Calculations on the reaction AsH2C(CH3)3(g) → AsHC(CH3)3* + H* (dissociative adsorption) at neighbouring atoms of two dimers in one row (bare Si and bare Si) on otherwise H-covered Si(001)-2×1 (2.36 nm² cell) with r²SCAN+rVV10 yield a length of the new As-Si bond in the product of 2.39 Å and a length of the new H-Si bond in the product of 1.49 Å.